hydroxylated m-HfO2(-111) termination (per nm²: 2.3 terminal OH, 2.3 μ-OH, 2.3 H2O), surface Hf atom (bonded to 6 O, and to F of the adsorbate; 2.7 Å below the adsorbate-free surface's top heavy atom; one of 2 alike) beside reacted hexafluorobutadiene (split into F (on Hf) and C4F5 (on O)), adsorbed at an areal density of 0.76/nm² by r2SCAN+rVV10 (remark: other products may be lower) -> shortest Hf–O bond length 2.03 Å, maximum Hf–O bond length 2.23 Å, surface–adsorbate Hf–F bond length 2.10 Å
W (Im-3m), ordered alloy with Hf on 1 of 16 W sites, neutral W15Hf cell of symmetry Pm-3m, in tension along [100], other stresses relaxed by DFT (PBEsol) -> true stress at 15% elongation 29.3 GPa, true stress at 17.5% elongation 29.0 GPa, true stress at 20% elongation 26.5 GPa
the reaction Ir(hfac)(CO)2(g) + NH3(g) → Ir(s) + 2 CF3CHO(g) + HCN(g) + 2 CO(g) + 1/2 H2(g), hfac: hexafluoroacetylacetonate by CCSD(T) with measured sublimation enthalpies -> 298 K reaction enthalpy 3.14 eV
gas-phase oxidative addition WCp2 + H2S → WHCp2(SH) by ωB97X-D3(BJ) -> 298 K reaction entropy at 1 bar -171.7 J/(mol K), zero-point energy difference (products minus reactants) 17.9 kJ mol⁻¹
vacancy on the Ge site near the interface of SiO2 and relaxed Si0.25Ge0.75 (001), 6.1 Å into the Si0.25Ge0.75 from interface 2, site bonded to 3 Ge + 1 Si, EF at the Si0.25Ge0.75 VBM, vs. Ge by hybrid DFT (HSE06) (remark: one site in one model; not converged with the cell's size; not checked against measurements) -> ΔEf, charge state +1 3.70 eV
monoclinic zirconium dioxide (P2_1/c), complex of a lanthanum-on-zirconium substitution and a silicon-on-zirconium substitution, charge 0, spin 1/2, about C1 symmetry, nucleus: Si with 4 O at 1.63 to 1.69 Å, part of the defect, 3.07 Å from the atom with the most spin by hybrid DFT (HSE06) (remark: a lower, rearranged state exists; the isotropic part lacks core polarization) -> Si-29 contact hyperfine constant 9.68 MHz, anisotropic ²⁹Si hyperfine constant b (A∥ = a + 2b) -0.41 MHz
zinc-blende GaP (F-43m), Rh on Ga's site by hybrid DFT (HSE06) -> emission bandwidth at 300 K for hole capture by a center of charge -1 0.27 eV
Si vacancy near the HfSiO4/Si(001) interface, 0.4 Å into the Si from interface 1, the upper (001) face of Si against HfSiO4, at a site bonded to 2 O + 2 Si by hybrid DFT (HSE06) (remark: one site in one model; one charge is only metastable; includes a wider rearrangement of the stack; not converged with the cell's size; this method missed its lab check) -> thermodynamic charge-state transition energy (0/-2) measured from the valence band top of amorphous HfSiO4 3.97 eV, (0/-2) charge transition level below the CBM of amorphous HfSiO4 1.93 eV
amorphous In-Ga-Zn-O (In:Ga:Zn = 4:1:1), O atom (bonded to 3 In and 1 Zn; 3.84 Å from the defect) at interstitial H (charge -1; as a hydroxyl; nearest metals In at 2.6 Å, In at 2.7 Å, In at 2.7 Å, In at 2.7 Å and In at 2.7 Å) by HSE06 on r2SCAN geometries (remark: such values missed their lab check; a learned potential made the glass; the structure isn't a minimum in HSE06; it may ionize in a larger cell; metals trap two of the electrons, and in HSE06 such forms are almost never as stable as charge +1) -> ¹⁷O C_Q 0.69 MHz
solvated second intermediate (INT2) in F⁻ cleavage of the Si-Sn bond of cluster SiH2(OH)-SnH3 (SiGeSn model) in aqueous solution, 3 further explicit waters, etchant at 1 mol/L, associative path; at this point: with the bond broken and a new group on the center by B3LYP-D4/C-PCM -> r(Si–Sn_leaving) 4.450 Å, new Si–F bond length 1.635 Å, angle between the newly formed bond and the leaving-group bond 166 deg
Si-Si bond cleavage in Si(SiH3)F2-SiH3 (a cluster model of silicon) by OH⁻ in aqueous solution, explicit solvation by 2 further H2O, 1 mol dm⁻³ etchant, by an associative mechanism by r2SCAN-D4/SMD//B3LYP-D4 (remark: this method missed its lab check) -> relative Gibbs energy of the pre-reactive complex (25 °C, separated reactants as zero) 33.4 kJ mol⁻¹, free-energy difference at 25 °C (first intermediate, an adduct, minus separated reactants) -63.6 kJ mol⁻¹, Gibbs energy change from the separated reactants to transition state 2 (Si–Si bond scission) at 25 °C -23.1 kJ mol⁻¹, ΔG of the second intermediate vs. separated reactants (bond broken, new group bound to the center, 25 °C) -38.6 kJ mol⁻¹, TS3 free energy referenced to the free reactants (H transfer, 25 °C) -39.3 kJ mol⁻¹, Gibbs free energy change from the separated reactants to the product complex at 25 °C -169.7 kJ mol⁻¹
CoCp2 adsorbed on AlN(0001), with NH2 on three in four of the top Al atoms and NH3 on the rest, intact molecule, surface coverage 1.00 nm^-2 by r2SCAN+rVV10 (remark: the slab has an unscreened polarization field) -> nearest nonbonded approach of adsorbate H to surface H 2.15 Å, largest-magnitude change in Co-C bond length on adsorption (signed) 0.058 Å, largest change in carbon-carbon bond length on adsorption 0.029 Å
4H-silicon carbide, complex of a boron-on-carbon substitution and a germanium-on-silicon substitution, 4H polytype, charge 0, spin 1/2, on the hexagonal site of Si and the quasi-cubic site of C, about C1 symmetry, nucleus: Si with 3 C at 1.87 to 1.90 Å and 1 B at 1.98 Å, 1.98 Å from the atom with the most spin by DD-PBE0 on HSE06 geometries (remark: the isotropic part lacks core polarization) -> Si-29 contact hyperfine constant -19.9 MHz, anisotropic ²⁹Si hyperfine constant b (A∥ = a + 2b) -17.7 MHz
an O vacancy near the interface of amorphous HfO2 on amorphous Al2O3, 5.5 Å into the amorphous HfO2 from interface 1 by HISS (remark: one site in one model; a metastable level in HSE06; the same calculation in HSE06 missed its lab check) -> thermodynamic charge-state transition energy (+1/0) measured from the valence band top of amorphous HfO2 4.82 eV
Hf in place of one Co atom in the top plane of the Co/Si-terminated CoSi2(110) surface, Hf relaxes off the site by rev-vdW-DF2 (remark: this method missed its lab check on pure metals) -> energy to replace one cobalt atom with hafnium, using solid hafnium and ferromagnetic solid cobalt as reservoirs 0.46 eV, E_seg (vs. equivalent site 3.8 Å deep, negative when this site is preferred) -1.89 eV
amorphous ternary oxide containing gallium and zinc in a mole ratio of 2 to 1, Ga atom (bonded to 4 O; to 5 O without the defect; 2.50 Å from the defect) at an O vacancy with one H 2.3 Å away (charge -1; as H on metal; the missing O was bonded to 2 Ga and 1 Zn; the metals nearest to the vacant site are Zn at 1.2 Å, Ga at 1.7 Å, Ga at 2.5 Å, Ga at 3.0 Å and Ga at 3.1 Å) by DFT (r2SCAN) (remark: not checked against measurements; a learned potential made the glass; metals trap two of the electrons; without the cell's charged background, about 0.2 eV higher per unit of positive charge; with the core hole its sign may differ) -> initial-state Ga 1s core-level shift (CLS) from the mean Ga binding energy in the defect-free film 0.38 eV, initial-state Ga 1s core-level binding energy shift relative to the same atom in the defect-free structure 0.12 eV
reaction Al(CH3CH(CH2)CH3)(MeCp)* → Al(CH3CH(CH2)CH3)* + (MeCp)* on Al/Sc-terminated Al3Sc(111) by optB88-vdW//rev-vdW-DF2 (remark: this method puts whole depositions too far uphill) -> reaction energy with each species adsorbed separately -0.84 eV
amorphous In-Ga-Zn oxide (In:Ga:Zn = 3:2:1), O atom (neighbours Ga at 1.86 Å (which has 4 O), Zn at 2.10 Å (5 O), In at 2.13 Å (6 O), In at 2.44 Å (5 O)), defect-free, quenched sample 2, 1 eV broadening, energy scale calibrated to ZnO's measured peak by LAK with a full core hole on r2SCAN geometries (remark: not checked against measurements; a learned potential made the glass) -> oxygen K-edge photoabsorption cross section at peak 1 of 2 1.10 Mb, σ_abs at O K-edge peak 2 of 2 0.80 Mb
Ti5Si3 (pentatitanium trisilicide) (P6_3/mcm), magnesium-on-silicon substitution by RPBE on r2SCAN geometries (remark: not checked against measurements) -> Mg impurity formation energy, referenced to bulk Mg and bulk Si 3.40 eV
gaseous ZrH, name: zirconium monohydride by B2GP-PLYP-D3(BJ)//ωB97X-D3(BJ) (remark: this method's mean absolute error is over its lab check's limit; a ground state's spin is unsure; spin-contaminated) -> adiabatic electron affinity 0.69 eV
(101)-oriented α-cristobalite SiO2 with 2.4 O–TMS and 2.4 OH surface groups per 100 Å², band of the rock of CH3 bonded to Si (the highest in wavenumber of 3 such; 3 modes per cell) at the reacting site after the step O-H* + SiMe3(NMe2) → O-SiMe3* + HNMe2, 1.6 nm² surface cell by DFT (PBEsol) (remark: such values missed their lab check in r2SCAN+rVV10; one of several forms of this termination; the product may have lower forms) -> intensity-weighted mean harmonic frequency 832 cm-1
Si (silicon), complex of an indium substitutional and an interstitial iron atom, overall spin moment 4 μB when the defect charge is +1, 3 μB when it is 0 by DD-r2SCAN (remark: such barriers missed their lab check, and real ones can be far lower) -> activation barrier for capture of a hole at charge 0, Marcus model 0.00 eV
AlAs (aluminum arsenide), complex of a silicon-on-aluminum substitution and an arsenic vacancy, ground-state structure at each charge state q by DD-r2SCAN (remark: the pair may not be bound; not checked against measurements) -> transition level ε(2+/0) measured from the VBM 1.02 eV, pressure coefficient of the (+2/0) charge transition level with respect to the valence band edge -68 meV/GPa, pressure coefficient of the energy separation from the (+2/0) level up to the CBM 50 meV/GPa
bare (111) surface of cubic bixbyite In2O3, Cl atom (in Cl3Zr; bonded to Zr, and to In of the surface; one of 2 alike) of reacted ZrCl4 (split into Cl3Zr (on In and O) and Cl (on In)), adsorbed at an areal density of 0.56/nm² by r2SCAN on r2SCAN+rVV10 geometries (remark: other products may be lower) -> initial-state Bader charge of Cl (no core hole) -0.66 e, atoms-in-molecules (AIM) charge on Cl with the core vacancy present and its charge counted 0.04 e, Bader electrons gained by the adsorbate upon core-hole creation (overestimates the charge transfer) 0.25, CLS_max − CLS_min for Cl 2p3/2 over like atoms (initial state) 0.26 eV